Calculated properties

Crystal  Symmetry  Method  E_hull (compound itself excluded from the hull) [meV per atom]
LiRhS2  P-3m1  r²SCAN  -13